Computed values

compound, symmetry, case, method, remark, result
"W (110), bare", -, "reaction MoOCl4 → MoOCl3* + Cl* at a full inhibitor layer of butanethiol (bound by BuSH → C4H9* + S* + ½ H2; 2.7 per nm²), in-plane cell area 1.48 nm², pressure of the gas 10 Pa", transition-state theory on rev-vdW-DF2//r2SCAN+rVV10, "not checked against measurements; an unconfirmed saddle; the inhibitors move aside, over an unknown barrier; with estimated vibrations", "log10 of the net rate per site in s⁻¹, ignoring competing reactions (250 °C) 4.2; log10 of the net rate per site in s⁻¹, ignoring competing reactions (400 °C) 4.1; log10 of the net rate per site in s⁻¹, ignoring competing reactions (550 °C) 2.5"
glassy SiO2, -, one H2O molecule, transition-state theory on r2SCAN on r2SCAN+rVV10 geometries, "the same calculation in r2SCAN+rVV10 missed its lab check on average over such films; a learned potential made the glass; may hold only below about 10^5 Pa; uncertain by an order of magnitude or more; a real film may be far more permeable; in some cells what the saddle joins is unconfirmed, or the barrier is only a lower bound for its path, or the gas only turns or shifts at the saddle, or one of the path's saddles is unconfirmed, so the barrier may be too low, or the top is approximate, as no saddle converged, or a lower path may be missing", "log10 of the permeability in mol/(m s Pa) (dilute gas, 25 °C, median over 5 cells) -22.2"
L10 PtCd, -, -, r²SCAN, not checked against measurements, electron-phonon coupling constant λ 0.163; transport electron-phonon coupling constant λ_tr (along a) 0.182; transport electron-phonon coupling constant λ_tr (along c) 0.161; logarithmic average phonon energy ω_log 9.56 meV
"near-interfacial V_O in an amorphous HfO2/InGaZn4O7 bilayer, both layers amorphous", -, "1.8 Å into the amorphous InGaZn4O7 from interface 1, total charge +1, reaction: H in the O vacancy → the vacancy + H on a nearby anion", HSE06 + transition-state theory with a kT/h prefactor, "one path at one site in one model; more than one step, with one saddle converged; the products have a lower arrangement; not checked against measurements", log10 of the zero-point-corrected reverse rate per second (at 125 °C) 2.7; log10 of the zero-point-corrected reverse rate per second (at 400 °C) 7.1
wurtzite ZnO, "P6_3mc, No. 186", "Bi_Zn center, ground-state configuration in each charge state", HSE06, not checked against measurements, "relaxation volume (charge +1, Fermi level at the valence band top) 14.8 Å³; relaxation volume (charge +1, Fermi level at the conduction band bottom) 17.4 Å³; slope of the formation energy with tensile biaxial strain in the (001) plane (charge +1, Fermi level at the valence band top) -161 meV/%; slope of the formation energy with tensile strain under uniaxial stress along [100] (charge +1, Fermi level at the valence band top) -45 meV/%"
periclase (MgO), -, "Br_O center, defects of charge +1 at 1 × 10²⁰ cm⁻³, no scattering by free electrons or holes", PBEsol (partly with r2SCAN force constants) + T-matrix and Boltzmann transport, the same calculation in r2SCAN missed its lab check on dopants that give free carriers; the defect's scattering is probably a little low, lattice thermal conductivity at 200 K 54.0 W/(m K); lattice thermal conductivity at 400 K 29.1 W/(m K); lattice thermal conductivity at 600 K 19.7 W/(m K)
gas-phase ion-pair formation e⁻ + ZrCpMe → ZrCp⁺ + CH3⁻ + e⁻, -, -, B2GP-PLYP-D3(BJ)//ωB97X-D3(BJ), not checked against measurements, thermochemical threshold energy at 0 K 8.53 eV
wet-etch step in which aqueous OH⁻ and N(CH3)4⁺ together break the Si-O bond of the SiO2 model Si(OSiH3)F2-OSiH3, -, "3 additional explicit water molecules, 1 M preassociated etchant, associative pathway", ωB97M-V/C-PCM//B3LYP-D4, this method missed its lab check; the change with temperature is unreliable, "log10 of the Eyring rate per bond in s⁻¹ (80 °C, 1 mol/L of preassociated etchant) 3.6"
freestanding (110)-oriented tetragonal Hf0.5Zr0.5O2 (P42/nmc) thin film with a thickness of 4 cation layers, -, "indexed on a 3.6 × 3.6 × 5.2 Å cell, Hf and Zr in alternate planes, in-plane lattice relaxed, with areas as cut, bare, held to its symmetry", PBEsol on r2SCAN+rVV10 geometries, not checked against measurements; keeps its phase only while its symmetry is held, surface energy (mean of both faces) 1.97 J/m2; energy relative to the bulk monoclinic (P21/c) phase 913.7 meV per cation; magnitude of the difference between its faces' vacuum levels 0.00 eV
wurtzite GaN with Mg on 8.33% of the cation sites and Hf on 8.33% of the cation sites, -, "(0001) film at +2% biaxial strain, one quasi-random Ga40Mg4Hf4N48 cell, single domain", PBEsol, not checked against measurements, elastic constant C11 278 GPa; elastic constant C12 104 GPa; elastic constant C13 94 GPa; elastic constant C33 269 GPa; elastic constant C44 86 GPa
"EtSH adsorbed on Si(100)-(2×1), with one Cl on each dimer atom", -, "undissociated, 0.85 molecules/nm²", RPBE-D3//r2SCAN+rVV10, not checked against measurements, adsorption energy (negative if bound) -0.25 eV
bare RuAl(110), -, "C atom (bonded to 3 H and O) of intact adsorbed SiMe3(OMe), coverage 1.00 per nm²", r2SCAN+rVV10, "at best metastable, as a reacted form is lower", shortest bond length C-H 1.09 Å; longest bond length C-H 1.10 Å; bond length C-O 1.43 Å; height above the adsorbate-free surface's top heavy atom 3.0 Å